{"formula": "Sr2Ni2Pd4Sn", "sg": "C2, monoclinic", "xc": "optB86b-vdW", "remark": "doubtful: it includes the strain energy of another functional's geometry", "ΔH_mix relative to Sr2Pd6Sn (C2/m) and Sr2Ni6Sn (C2/m) [meV/atom]": 20.31}